First-principles data

crystal  system  functional  remark  activation barrier from the separately adsorbed reactants [eV]
reaction Rh(acac)(CO)2* + H* → Rh(CO)2* + Hacac* on Rh(111)  Hacac: acetylacetone (enol), acac: acetylacetonate  r2SCAN+rVV10//rev-vdW-DF2  the same calculation in rev-vdW-DF2 missed its lab check; the saddle is only one stage's, and another may be higher; DFT didn't follow the whole path; the slab's lower magnetic state isn't used  1.44